Be$_2$Zn$_5$S$_4$Se$_3$ in R3m, Bi$_\text{Se}$ (site 1 of 3), 1 in 9 by optPBE-vdW (remark: doubtful: the moment doesn't fit the electron count, so bands are partly filled on this k-mesh) → total magnetic moment per cell 0.745 μB, maximum site-projected spin moment 0.202 μB
Li2BaMnV2O8 in P-3, neutral V-on-Li antisite, 42-atom cell by PBEsol → total magnetic moment per cell 19 μB, maximum site-projected spin moment 4.018 μB
MnAlSi (manganese aluminum silicide) in Pnma, V$_\text{Al}^{0}$, 24-atom cell by r2SCAN (remark: doubtful: the moment doesn't fit the electron count, so bands are partly filled on this k-mesh) → total magnetic moment per cell 1.5 μB, maximum site-projected spin moment 1.394 μB
NbIrCo$_4$ intermetallic in F-43m, Ni$_\text{Co}$, 1 in 16 by HSE06 → total magnetic moment per cell 30.96 μB, maximum site-projected spin moment 2.213 μB
In$_3$P$_2$As in P6$_3$mc, V$_\text{P}^{0}$ (site 1 of 2), 36-atom cell by SCAN0 (remark: doubtful) → total magnetic moment per cell 0.500 μB, maximum site-projected spin moment 0.062 μB
KH3Cu2S2O10 in C2/m, neutral O vacancy (site 4 of 4), 36-atom cell by LDA+U (remark: doubtful) → total magnetic moment per cell 2 μB, maximum site-projected spin moment 0.701 μB
CsIn5S8 in C2/m, neutral In vacancy (site 2 of 3), 28-atom cell by r²SCAN+D3(BJ) → total magnetic moment per cell 1 μB, maximum site-projected spin moment 0.342 μB
CsYIn2Cl6 in R3, Zn substituting for In (site 2 of 2), 1 in 6 by r2SCAN → total magnetic moment per cell 1 μB, maximum site-projected spin moment 0.352 μB
BiInO3 in R3c, Ti substituting for Bi, 1 in 8 by SOGGA → total magnetic moment per cell 0.999 μB, maximum site-projected spin moment 0.746 μB
HfSn$_2$GeO$_8$ in Cmmm, V$_\text{Sn}^{0}$, 24-atom cell by r2SCAN (remark: doubtful) → total magnetic moment per cell 4 μB
TaMo$_3$Se$_6$Te$_2$ in P3m1, Sb$_\text{Mo}$ (site 2 of 3), 1 in 9 by rVV10 (remark: doubtful) → total magnetic moment per cell 0.788 μB
In$_6$GaNAs$_6$ in Cm, V$_\text{In}^{0}$ (site 5 of 6), 42-atom cell by mBEEF (remark: doubtful) → total magnetic moment per cell 0.352 μB, maximum site-projected spin moment 0.081 μB
Ba2LaO6Ru in P-1, point defect Lu_Ba, 1 in 6 by AM05 (remark: not the ground state) → total magnetic moment per cell 8 μB
cadmium stannate in Pbam, Al$_\text{Sn}$, 1 in 4 by BEEF-vdW → total magnetic moment per cell 0.999 μB, maximum site-projected spin moment 0.153 μB
ordered Mg$_{0.75}$Zn$_{0.25}$O in P-43m, P$_\text{O}$, 1 in 16 by r²SCAN+D3(BJ) → total magnetic moment per cell 1 μB, maximum site-projected spin moment 0.333 μB
Ti4Pt3NiGe4 in R3m, neutral Ge vacancy (site 2 of 4), 36-atom cell by r²SCAN+rVV10 → total magnetic moment per cell 1.998 μB, maximum site-projected spin moment 0.258 μB
In$_4$Al$_3$P$_3$As$_4$ in Cm, Pb$_\text{In}$ (site 3 of 4), 1 in 12 by r²SCAN+rVV10 (remark: doubtful) → total magnetic moment per cell 0.333 μB, maximum site-projected spin moment 0.055 μB
tetragonal strontium titanate, Bi$_\text{Ti}$, 1 in 8 by rev-vdW-DF2 (remark: doubtful) → total magnetic moment per cell 0.112 μB, maximum site-projected spin moment 0.022 μB
Ba2AgSbO6 in I4/m, neutral Sb vacancy, 50-atom cell by BEEF-vdW → total magnetic moment per cell 3 μB, maximum site-projected spin moment 0.495 μB
Ac$_4$CoCl$_5$ (actinium cobalt chloride) in C2/m, Ac$_\text{i}^{0}$, 30-atom cell by HSE06 (remark: doubtful) → total magnetic moment per cell 2.461 μB, maximum site-projected spin moment 1.356 μB
MgB2C2 in Pnnm, neutral B vacancy, 60-atom cell by PBEsol → total magnetic moment per cell 1 μB, maximum site-projected spin moment 0.174 μB
spinel germanium nitride, Rh$_\text{Ge}$ (4-fold site), 1 in 12 by r²SCAN+D3(BJ)-ATM (remark: doubtful: the moment doesn't fit the electron count, so bands are partly filled on this k-mesh) → total magnetic moment per cell 0.833 μB, maximum site-projected spin moment 0.479 μB
Sr3V2O8 in R-3m, H substituting for O (2-fold site), 1 in 16 by r2SCAN → total magnetic moment per cell 1 μB, maximum site-projected spin moment 0.681 μB
Mg$_2$ScNbO$_6$ (magnesium scandium niobium oxide) in R3, Cl$_\text{O}$ (site 1 of 2), 1 in 24 by PBEsol → total magnetic moment per cell 1 μB, maximum site-projected spin moment 0.394 μB